Compound, System, Method, Remark, Shortest bond length between an O atom of the adsorbate and an Si atom of the surface [Å]
"NO adsorbed on bare NiSi(010), in the setting Pnma, whose b is the shortest axis", "coverage 0.89 per nm², intact", RPBE, "the thin slab distorts; the surface is metastable, as it has a lower form; at best metastable, as a reacted form is lower in r2SCAN+rVV10", 1.73